We ran harmonic transition-state theory on RPBE//rev-vdW-DF2 on the reaction MoO((CH3)3CN)* → Mo((CH3)3CN)* + O* on Mo(110) (remark: a ligand is bound by another atom than usual; the saddle has no imaginary mode on a rigid slab; the barrier may be too low, as DFT didn't follow the whole path; an earlier saddle may be higher) and found that its log10 of the forward rate constant in s⁻¹ (200 °C) is 9.5, its log10 of the forward rate constant in s⁻¹ (300 °C) is 10.2 and its log10 of the forward rate constant in s⁻¹ (400 °C) is 10.7.
When the dissociation step *Si(CH3)2 → *SiCH3 + *CH3 on the (0001) facet of Ru is calculated with harmonic transition-state theory on rev-vdW-DF2 (remark: this method missed its lab check on barriers), the log10 of the forward rate constant in s⁻¹ (200 °C) is 10.8, the log10 of the forward rate constant in s⁻¹ (300 °C) is 11.2, the log10 of the forward rate constant in s⁻¹ (400 °C) is 11.4 and the log10 of the backward rate constant in s⁻¹ (300 °C, per site at unit coverages) is 5.7.
We ran harmonic transition-state theory on RPBE//rev-vdW-DF2 on the surface reaction cyclo[CH(O)CH2CH2CHCHCH2CH2CH](ads) → cod(ads) + O(ads) on Rh(211) (cod: 1,5-cyclooctadiene) and found that its log10 of the forward rate constant in s⁻¹ (200 °C) is 5.0, its log10 of the forward rate constant in s⁻¹ (300 °C) is 6.5, its log10 of the forward rate constant in s⁻¹ (400 °C) is 7.5 and its log10 of the backward rate constant in s⁻¹ (300 °C, per site at unit coverages) is -2.4.